Calculated properties

initial complex of Rh(CH3)Cl2 with Al(CH3)3 on the gas-phase ligand-exchange pathway to Rh(CH3)2Cl + Al(CH3)2Cl, spin triplet
functional: ωB97X-D3(BJ)
entropy difference ΔS vs. free reactants (298 K, 1 bar): -173.9 J/(mol K)
bond length d_Rh–Al of the additional bond between the two reacting species: 2.53 angstrom
MBO of the extra Rh–Al bond between the two reactants: 0.35
sum of Hirshfeld atomic charges Σq over the fragment from reactant 1: -0.04 e
net spin population (α − β) on the first reactant moiety: 1.75

the product complex of the gas-phase ligand exchange RuF5 + Al(C2H5)3 → Ru(C2H5)F4 + Al(C2H5)2F, quartet
functional: ωB97X-D3(BJ) (ωB97X-V for some structures)
entropy difference ΔS vs. free reactants (298 K, 1 bar): -154.4 J/(mol K)

reactant complex of the gas-phase ligand exchange Rh(CH2CHCH2)3 + Al(N(CH3)2)3 → Rh(CH2CHCH2)2(N(CH3)2) + Al(CH2CHCH2)(N(CH3)2)2, singlet state
functional: ωB97X-D3(BJ)
entropy difference ΔS vs. free reactants (298 K, 1 bar): -186.7 J/(mol K)
sum of Hirshfeld atomic charges Σq over the fragment from reactant 1: 0.00 e

intermediate of the gas-phase oxidative addition Rh(hfac)(CO) + HCl → RhH(hfac)Cl(CO), singlet, with both the old and the new bonds; hfac: hexafluoroacetylacetonate
functional: ωB97X-D3(BJ)
entropy difference ΔS vs. free reactants (298 K, 1 bar): -138.4 J/(mol K)
sum of Hirshfeld atomic charges Σq over the fragment from reactant 1: -0.05 e